Computed values

formula & symmetry & method & shear modulus G [GPa] & tensile modulus [GPa] & Poisson ratio & crystallographic density D_x [g/cm3] & bulk modulus [GPa] & universal anisotropy & observed \\
\hline
EuCu4P3 & P4/mmm & r²SCAN & 57.1 & 146 & 0.28 & 6.94 & 111 & 0.37 & - \\
BaZn6Ge2 & P4/mmm & r²SCAN & 34.5 & 87.1 & 0.26 & 6.70 & 59.8 & 1.3 & - \\
YScCu & P-62m & r²SCAN & 24.0 & 64.5 & 0.34 & 4.90 & 68.1 & 3.6 & - \\
LaFe2SiP & I4mm & r²SCAN & 68.3 & 165 & 0.21 & 6.19 & 89.4 & 1.2 & - \\
AgCuHgSnS4 & I-4 & r²SCAN & 18.8 & 51.4 & 0.37 & 5.60 & 63.8 & 1.0 & - \\
Ca8AgSn2 & C2/m & r²SCAN & 15.2 & 38.4 & 0.26 & 3.09 & 25.2 & 2.3 & - \\
LiEu2(CN2)I3 & Fd-3m & r²SCAN & 17.0 & 44.3 & 0.30 & 5.54 & 37.8 & 0.22 & - \\
calcium dodecaboride & Fm-3m & r²SCAN & 197 & 449 & 0.14 & 2.67 & 206 & 0.24 & - \\
VMo15 & Cmmm & r²SCAN & 123 & 319 & 0.30 & 9.99 & 269 & 0.27 & - \\
ZrIrGa5 & P4/mmm & r²SCAN & 50.0 & 132 & 0.32 & 8.82 & 123 & 0.26 & - \\
pyrite-type rhodium ditelluride & - & r²SCAN & 55.2 & 140 & 0.27 & 8.66 & 103 & 0.19 & density = 8.89 g/cm³ (pyrite, polycrystal, X-ray density from lattice parameter) \\
MgCo3FeO8 & C2/m & r2SCAN+U & 70.2 & 176 & 0.25 & 4.69 & 104 & 1.3 & - \\
NbV4W5 & P4/mmm & r²SCAN & 62.1 & 172 & 0.39 & 13.5 & 254 & 0.69 & - \\
Co2NiPt & P4/mmm & r²SCAN & 95.7 & 251 & 0.31 & 12.8 & 224 & 2.4 & - \\
Co6Ni5Rh & Cmmm & r²SCAN & 73.0 & 197 & 0.35 & 9.44 & 210 & 11 & - \\
Ca6AgIn2 & P42/mnm & r²SCAN & 20.7 & 50.4 & 0.22 & 3.39 & 29.9 & 0.16 & - \\
HoCd3 & Cmcm & r²SCAN & 27.9 & 73.2 & 0.31 & 9.09 & 64.4 & 1.3 & - \\
Ba8IrAu2Zn & P2/m & r²SCAN & 7.0 & 18.6 & 0.33 & 5.04 & 18.0 & 0.83 & - \\
AsP & P21/m & r2SCAN+rVV10 & 22.4 & 53.0 & 0.18 & 3.74 & 11.1 & 11 & - \\
Rb2MnU3O11 & R-3c & r2SCAN+U & 43.9 & 116 & 0.32 & 7.24 & 101 & 0.39 & - \\
TaMnPt2 & I4/mmm & r²SCAN & 110 & 284 & 0.29 & 17.1 & 225 & 0.67 & - \\
Sc2CoAl4Ge2 & I4/mmm & r²SCAN & 70.1 & 172 & 0.23 & 4.41 & 105 & 0.15 & - \\
Zr6CoGa2H10 & P-62c & r²SCAN & 62.9 & 163 & 0.29 & 6.31 & 131 & 0.01 & - \\
CaMgRhGe2 & I-4m2 & r²SCAN & 39.9 & 103 & 0.30 & 5.46 & 83.3 & 0.25 & - \\
HfRhPdZn & I-4m2 & r²SCAN & 69.6 & 185 & 0.33 & 12.2 & 183 & 0.99 & - \\
Pr4B4O11F2 & C2/c & r²SCAN & 71.4 & 185 & 0.29 & 5.84 & 148 & 0.14 & - \\
W5Si3 & I4/mcm & r²SCAN & 136 & 353 & 0.30 & 14.6 & 287 & 0.12 & density = 14.523 g/cm³ (tetragonal) \\
gadolinium oxyfluoride & R-3m & r²SCAN & 65.0 & 169 & 0.30 & 7.70 & 140 & 0.36 & GdOF (phase not stated): density = 7.67 g/cm³ \\
CoFe3V2(PO4)6 & P1 & r2SCAN+U & 41.0 & 113 & 0.38 & 3.51 & 154 & 1.8 & - \\
La3Ag3Sb4 & I-43d & r2SCAN+rVV10 & 39.3 & 99.7 & 0.27 & 7.74 & 71.7 & 0.02 & - \\
Sc6Ru5Ir & Immm & r²SCAN & 64.0 & 169 & 0.32 & 8.21 & 157 & 0.41 & - \\
Sc4HfAu5 & P4/mmm & r²SCAN & 40.1 & 108 & 0.35 & 11.5 & 122 & 0.65 & - \\